Computed values

r2SCAN+rVV10 predicts that Hg14 Ra21 Sb4 (Fmmm) has an exfoliation energy of 44.3 meV/Å² and an exfoliation energy without the dispersion term of 35.8 meV/Å².
r2SCAN+rVV10 gives Ba21 P4 S14 (C2/m) an exfoliation energy of 27.4 meV/Å² and an exfoliation energy without the dispersion term of 21.5 meV/Å².
r2SCAN+U+rVV10 predicts that Cu1 N2 O6 (P2₁/c) has an exfoliation energy of 21.2 meV/Å² and an exfoliation energy without the dispersion term of 8.4 meV/Å².
rev-vdW-DF2 predicts that Ir9(NH3)2(AsS)9 (P21) has an exfoliation energy of 17.8 meV/Å².